Calculated properties

Crystal & Space group & System & Functional & Remark & Result \\
\hline
CH3NC(ads) → CH2NC(ads) + H(ads) on the Ni(111) surface & - & - & RPBE//rev-vdW-DF2 & - & activation barrier from the adsorbed reactant 1.57 eV \\
monoclinic (P21/c) ZrO2 with La on 12.5% of the cation sites and compensating vacancies on 3.12% of the O sites & - & clamped to the polar phase's (111) plane at +2% biaxial strain, in its own lowest orientation, one quasi-random Zr28La4O62 cell & r²SCAN+rVV10 & - & effective coordination number of La 6.6; mean bond length of La 2.402 Å; effective coordination number of Zr 6.4; mean bond length of Zr 2.136 Å; effective coordination number of O 3.2; mean bond length of O 2.147 Å \\
freestanding (100)-oriented film of rocksalt MgO (Fm-3m, 8 cation layers thick) & - & 2×2 cell, with 1 × (O replaced by 2 F) on each face per 35 Å² cell & r²SCAN+rVV10 & not checked against measurements & effective coordination number in cation layer 1 (counted from the surface, mean of both faces) 5.2; effective coordination number in cation layer 2 (counted from the surface, mean of both faces) 5.9; effective coordination number in cation layer 3 (counted from the surface, mean of both faces) 6.0; effective coordination number in cation layer 4 (counted from the surface, mean of both faces) 6.0 \\
bare α-Al2O3(0001) & - & etch step PF3(g) → F (on 1 Al) + PF2 (on 1 Al and 1 O) (PF3 breaking its P-F bond), 1.37 nm² cell & rev-vdW-DF2//r²SCAN+rVV10 & not checked against measurements & activation barrier (from the adsorbed state) 0.19 eV; transition-state energy (relative to the separated reactants) -0.54 eV; reverse barrier 1.43 eV \\
aqueous reaction Si(NH2)2NH(SiH2NH) (ring cluster model of silicon nitride) + HF2⁻ with Si–N cleavage at Si(NH2)2-NH & - & microsolvated by 3 extra waters, 1 mol/L etchant, associative route, not the most favorable path found & r²SCAN-D4/SMD//B3LYP-D4 & this method missed its lab check; ωB97M-V's Si-N barriers are far below those from measured etch rates & Gibbs energy barrier at 25 °C (largest rise from the reactants or any minimum reached first) 32.1 kJ/mol \\
cubic RhAl & Pm-3m & O_i diffusion, at 1 bar O2, assuming a dilute solution and no compound formation & r²SCAN+rVV10 + harmonic transition-state theory on rescaled r²SCAN geometries and vibrations & not checked against measurements & log10 of the permeability in atoms/(m s) (100 °C) 9.5; log10 of the permeability in atoms/(m s) (400 °C) 13.3; log10 of the permeability in atoms/(m s) (800 °C) 15.2 \\
clean (001) surface of C54-TiSi2 & - & reaction MoCl5 → MoCl4* + Cl* at a full inhibitor layer of (dimethylamino)trimethylsilane (bound by SiMe3(NMe2) → SiC3H9* + C2H6N*; 1.3 per nm²), surface cell area 1.57 nm², p = 10 Pa & transition-state theory on r²SCAN+rVV10 & not checked against measurements; from a constrained structure, not a true saddle; other bonds change too; the product can fall back, so it assumes a further step that takes 1 s; the slab has a lower form; with estimated vibrations & log10 of the net rate per site in s⁻¹, ignoring competing reactions (250 °C) -4.3; log10 of the net rate per site in s⁻¹, ignoring competing reactions (400 °C) -2.9; log10 of the net rate per site in s⁻¹, ignoring competing reactions (550 °C) -2.0 \\
amorphous Ta3N5 & - & reaction Ta-N + HF → Ta-F + H-N of one molecule with one Ta-N bond, at one 2.08 Å bond picked for a low transition state, with the attacked Ta bonded to 6 N, and the leaving N to 3 Ta at angles of 90° and 100° to the bond & r²SCAN+rVV10 & this method missed its lab check on reaction energies; a learned potential made the glass; the search is unsure in glasses with a metal; the molecule falls apart with no barrier; the attacked bond doesn't fully break & reaction energy (from the free gas and the empty glass, negative if favourable) -1.34 eV \\
CO2 adsorbed on Rh(111) with an O precoverage of 9.9 nm⁻² & - & 1.01 nm² surface supercell & rev-vdW-DF2 & this method missed its lab check on clean surfaces; the search may have missed a lower arrangement of the layer & adsorption energy (negative if bound) -0.21 eV; change in adsorption energy from the clean surface (positive if weaker) -0.04 eV \\
bulk GaAs (F-43m) in which 1.56% of the arsenic sites are occupied by bismuth (impurity density 3.4×10²⁰ cm⁻³) & - & periodic dopants in the neutral charge state, lattice vectors of the r2SCAN-relaxed undoped host, spin-orbit effects omitted & r²SCAN & not checked against measurements & energy of the conduction valley at L relative to the band edge (undoped host) 0.410 eV; change on doping in the energy of the conduction valley at L relative to the band edge -0.004 eV \\
SiCl3 adsorbate on Mo5Si3(110), Si-terminated & - & - & rev-vdW-DF2 & some starts fell apart, so it may be short-lived & shortest bond from adsorbate Cl to surface Mo 2.64 Å; shortest bond from adsorbate Si to surface Mo 2.47 Å; longest Cl-Si bond length within the adsorbate 2.18 Å \\
B2 YMg & - & - & RPBE + Boltzmann transport with electron-phonon scattering & the same calculation in r2SCAN missed its lab check on Hall coefficients for a constant mean free path; may not be converged & ordinary weak-field Hall coefficient at 295 K (negative if electron-like) -0.224 ×10⁻¹⁰ m³/C; phonon-limited Hall mobility at 295 K 0.64 cm²/(V s) \\
N dangling bond (backed by two Si) near the interface of Si3N4 on the polar faces of GaN & - & 5.2 Å into the amorphous Si3N4 from interface 1, the Ga face, (0001), of GaN against Si3N4, total charge 0, reaction: N• + H2 → N-H + H & r²SCAN+rVV10 & one path at one site in one model; not checked against measurements & energy of the initial state relative to the neutral dangling bond alone and H2 in the gas 0.30 eV; energy of the transition state relative to the neutral dangling bond alone and H2 in the gas 0.89 eV; energy of the final state relative to the neutral dangling bond alone and H2 in the gas 0.17 eV; reaction energy from separated reactants to separated products 0.26 eV \\
amorphous ternary oxide containing indium and zinc in a mole ratio of 1 to 1 & - & O atom (neighbours Zn at 1.95 Å (which has 4 O), Zn at 1.96 Å (5 O), In at 2.14 Å (4 O), In at 2.62 Å (6 O); 2.73 Å from the defect) at interstitial H (charge -1; as H on metal; nearest metals In at 1.8 Å, Zn at 2.3 Å, Zn at 2.6 Å, Zn at 2.7 Å and In at 3.2 Å) & LAK ΔSCF on r²SCAN geometries & not checked against measurements; a learned potential made the glass; usually not the lowest form at this charge; without the cell's charged background, about 0.2 eV higher per unit of positive charge & core-level O 1s binding-energy shift (relative to its element's mean in the defect-free film) -0.39 eV \\
hexagonal VN & P-6m2 & H bound to the V vacancy, H adjacent to 1 N, relative to the defect-free crystal and gas-phase H2, pure V as reservoir for the removed V & RPBE on rescaled r²SCAN geometries & not checked against measurements & solution energy (without zero-point energy) 4.55 eV; solution energy (with zero-point energy from r2SCAN) 4.70 eV \\
unpassivated Pt(111) surface & - & reaction Mo(CO)6 → Mo(CO)5* + CO* (dissociative adsorption), surface cell area 1.07 nm² & rev-vdW-DF2//r²SCAN+rVV10 & not checked against measurements; its electronic state is in doubt & adsorption energy before reaction (negative if bound) -2.25 eV; reaction energy (from the separated reactants to the product) -3.13 eV; reaction energy (from the separated reactants to the product, at the best site found) -3.34 eV \\